Computed values

otherwise Cl-passivated Si(001)-(2 × 1) surface, reaction GeH2(g) → GeH2* (addition to dangling bonds; the Ge atom bridges the two sites) at the two atoms of one dimer (bare Si and bare Si), simulation cell of area 2.36 nm²; HSE06-D3(BJ)//r2SCAN+rVV10 (remark: not checked against measurements); reaction energy ΔE (separated reactants → product): -3.33 eV